aqueous Si-Si cleavage reaction between HF and the Si(OH)3-SiH2SiH3 cluster model of silicon, 3 further explicit waters, etchant at 1 mol/L, associative path / r2SCAN-D4/SMD//B3LYP-D4 (remark: this method missed its lab check; the change with temperature is unreliable) / common logarithm of the transition-state theory (TST) rate per bond per second in 1 molar etchant at 80 °C 2.5
cleavage of the Si–N bond of the silicon nitride cluster model Si(NH2)3-NH2 by H3PO4 in aqueous solution, 4 further explicit waters, etchant at 1 mol/L, associative path / r2SCAN-D4/SMD//B3LYP-D4 (remark: this method missed its lab check; the change with temperature is unreliable; ωB97M-V's Si-N barriers are far below those from measured etch rates) / common logarithm of the transition-state theory (TST) rate per bond per second in 1 molar etchant at 80 °C 5.3 / common logarithm of the transition-state theory (TST) rate per bond per second in 1 molar etchant at 160 °C 6.6
aqueous-phase reaction of F⁻ with SiH(SiH3)2-SiH3 (Si cluster model) that breaks the Si-Si bond, 4 further explicit waters, etchant at 1 mol/L, associative path / DLPNO-CCSD(T)/CBS//B3LYP-D4 plus ωB97M-V/SMD solvation (remark: this method missed its lab check; the change with temperature is unreliable) / common logarithm of the transition-state theory (TST) rate per bond per second in 1 molar etchant at 80 °C -7.0
aqueous cleavage of the Si-O bond of SiH(SiH3)2-OH (a cluster model of silicon) by F⁻, 3 further explicit waters, etchant at 1 mol/L, associative path / ωB97M-V/C-PCM//B3LYP-D4 (remark: this method missed its lab check; rough, as its top isn't a saddle) / common logarithm of the transition-state theory (TST) rate per bond per second in 1 molar etchant at 25 °C -2.5
OH⁻-induced Si–Si cleavage of Si(SiH3)F2-SiH3 in water (cluster model for Si), no further explicit waters, etchant at 1 mol/L, associative path / r2SCAN-D4/SMD//B3LYP-D4 (remark: this method missed its lab check; the change with temperature is unreliable; with so few waters the barrier may be far off) / common logarithm of the transition-state theory (TST) rate per bond per second in 1 molar etchant at 80 °C 7.7
the aqueous cleavage of the Si-C bond of SiF3-C≡CH (a cluster model of a low-k film, as made or after a plasma) by OH⁻, 3 further explicit waters, etchant at 1 mol/L, associative path / LC-ωPBE-D3(BJ)/SMD//B3LYP-D4 (remark: this method missed its lab check; the change with temperature is unreliable) / common logarithm of the transition-state theory (TST) rate per bond per second in 1 molar etchant at 80 °C -1.5
the aqueous cleavage of the Sc-N bond of Sc(OH)F(H2O)-NHSc(OH)2(H2O) (a cluster model of ScN) by F⁻, 3 further explicit waters, etchant at 1 mol/L, a path on which the metal first binds the new group / r2SCAN-D4/SMD//B3LYP-D4 (remark: this method missed its lab check; the change with temperature is unreliable; the metal has fewer neighbors than in many solids, so may react far more easily than its film; the metal may hold too few waters; ωB97M-V's barriers on metals are below measured ones; forms with a further bridge, which can be much lower, were left out) / common logarithm of the transition-state theory (TST) rate per bond per second in 1 molar etchant at 80 °C 6.2
Si-Si bond rupture of Si(OH)2-Si under attack by HF (with H3O⁺) in aqueous solution, on an edge of a ten-atom cage of silicon with H caps, as on a (100) face (cluster model), 3 further explicit waters, etchant at 1 mol/L, its parts already together, associative path / PBE0-D3(BJ)/SMD//B3LYP-D4 (remark: this method missed its lab check; the change with temperature is unreliable; a lower path may exist) / per-bond log10 TST rate (rate in s⁻¹) for 1 M preassociated etchant at T = 80 °C -1.7
aqueous cleavage of the Ti-N bond of Ti(OOH)(OH)2-NHTi(OH)3 (a cluster model of titanium nitride in peroxide) by HO2⁻ (keeping its O-O bond), 3 further explicit waters, etchant at 1 mol/L, a path on which the metal first binds the new group / LC-ωPBE-D3(BJ)/SMD//B3LYP-D4 (remark: this method missed its lab check; the change with temperature is unreliable; the metal has fewer neighbors than in many solids, so may react far more easily than its film; the metal may hold too few waters; ωB97M-V's barriers on metals are below measured ones; forms with a further bridge, which can be much lower, were left out) / common logarithm of the transition-state theory (TST) rate per bond per second in 1 molar etchant at 80 °C 6.0
Si–F bond cleavage in Si(OH)3-F by H2O in aqueous solution, 1 further explicit water, in pure water, associative path / DLPNO-CCSD(T)/CBS//B3LYP-D4 plus ωB97M-V/SMD solvation (remark: this method missed its lab check; the change with temperature is unreliable) / log10 of the per-bond transition state theory rate in s⁻¹ at 80 °C in pure H2O -4.3 / log10 of the per-bond transition state theory rate in s⁻¹ at 160 °C in pure H2O -2.6
scission of the Si-N bond of Si(OH)3-NHSiH3 (a Si3N4 model cluster) by OH⁻ in aqueous solution, no further explicit waters, etchant at 1 mol/L, associative path / LC-ωPBE-D3(BJ)/SMD//B3LYP-D4 (remark: this method missed its lab check; the change with temperature is unreliable; with so few waters the barrier may be far off; ωB97M-V's Si-N barriers are far below those from measured etch rates) / common logarithm of the transition-state theory (TST) rate per bond per second in 1 molar etchant at 80 °C 1.0
H2O2/HF oxidation of the Si-H bond in the SiGe cluster model Si(GeH3)3-H, in water, 3 further explicit waters, etchant at 1 mol/L, its parts already together, one-step oxidation / PBE0-D3(BJ)/SMD//B3LYP-D4 (remark: this method missed its lab check; the change with temperature is unreliable) / per-bond log10 TST rate (rate in s⁻¹) for 1 M preassociated etchant at T = 80 °C -8.1